r²SCAN predicts that IrPt3Si4Zr2 (P-4m2) has an unscreened Drude plasma energy of 2.53 eV, a minimum Drude plasma frequency over polarization directions of 1.90 eV, an energy of the lowest-lying plasmon of 20.67 eV, a total solar absorptance of an opaque surface of 49 %, a T_vis of a 10 nm film of 18 % and a width of the energy range where the principal components of Re ε differ in sign of 0.00 eV. r²SCAN gives C3Er2Fe17 (R-3m) (remark: 4f moments left out) a normalized volume derivative of the magnetic moment, (V/M)(dM/dV) of 0.72 and a modulus of hydrostatic compression of 155 GPa. r²SCAN gives HfRuSc4 (P4/mmm) a ρλ product along the least favorable axis of 38.6 ×10⁻¹⁶ Ω m². r2SCAN+rVV10 gives SrI2-type europous iodide a net magnetic moment μ of 2.33 μB per atom.